Calculated properties

KAlTe2 [I4/mcm] | HSE06 | net spin moment: 0.00 μ_B/atom
K2GaIO6 [Fm-3m] | r2SCAN | net spin moment: 0.00 μ_B/atom
Bi₂Sc₂HfSnO₁₂ [Cmm2, orthorhombic] | r2SCAN+rVV10 | net spin moment: 0.00 μ_B/atom
ordered Sn₀.₂Ge₀.₈ [I4₁/a, tetragonal] | r2SCAN | net spin moment: 0.00 μ_B/atom